CuAu-ordered InGaP$_2$ in P$\bar{4}$m2, No. 115 by PBEsol -> Debye temperature Θ$_D$ from the average sound velocity 349.9 K
niccolite (NiAs), under 4 GPa by PBEsol -> Debye temperature Θ$_D$ from the average sound velocity 369.3 K
TaNbC2 in P4/mmm, 1 + 1 superlattice by PBEsol -> Debye temperature Θ$_D$ from the average sound velocity 640.2 K
CsCl-type CaPd by r²SCAN -> Debye temperature Θ$_D$ from the average sound velocity 235.7 K